Compound & Space group & Case & Functional & Remark & Result \\
\hline
TiPdNiAl (110) surface & F-43m, no. 216 & 8.5 Å film & vdW-DF-cx & - & average DOS within approximately ±0.2 eV of the Fermi level 0.760 states/eV per atom \\
Co3Ni & P63/mmc & (0001) surface, 7.9 Å film & HISS & doubtful: the cells may be in different spin or electronic states, so their differences needn't come from the stated change & work function 4.60 eV \\
NpS2 (001) surface & P4/nmm, no. 129 & 22.4 Å film & HSE06 & - & average DOS within approximately ±0.2 eV of the Fermi level 0.233 states/eV per atom; spin polarization P close to the Fermi level 35.51 %; largest on-site spin moment 3.518 μ_B \\
La12Ag2AuZn6Al3 & C2/m, no. 12 & - & OFR2 & doubtful: it includes the strain energy of another functional's geometry & formation energy per atom -0.35 eV per atom \\
ScGaAlN3 & P6_3mc, no. 186 & neutral antisite Sc on the Ga sublattice (Sc(Ga)), 36-atom cell, from the pure elements & SevenNet-0 (machine-learned potential) & - & formation energy -2.38 eV \\
C3N2H4I & C2/m & sheet, 2 layers & r2SCAN+D3(BJ) & - & ionization potential (IP) 5.79 eV \\
Y7Pt3 & P6_3mc, no. 186 & neutral C at an interstitial site (C(i)), 40-atom cell, Pt-rich & PET-OMAD-S (machine-learned potential) & - & formation energy -0.12 eV \\
defect chalcopyrite CdAl2S4 & - & Ge dopant on an Al site (Ge(Al)) (site 2 of 2), 1 in 10 & PBEsol & - & substitution energy E_sub 2.92 eV \\
BaGaAl & P3m1, no. 156 & neutral missing Al atom (v(Al)), 54-atom cell, from the pure elements & r2SCAN & - & formation energy 1.37 eV \\
LiTiFePt & F-43m & - & r2SCAN+rVV10 & doubtful & average DOS within approximately ±0.2 eV of the Fermi level 1.010 states/eV per atom; average band velocity magnitude at EF 2.471 10⁵ m/s; spin polarization P close to the Fermi level -62.44 %; largest on-site spin moment 2.345 μ_B \\
InAl5Sb6 & Cm & - & r2SCAN & - & lattice parameter along the a axis 16.37 Å; b-axis length 4.397 Å; length of lattice vector c 10.51 Å \\
DyAu2In & Fm-3m & (110) surface, 4.9 Å film & HSE06 & - & work function 3.58 eV \\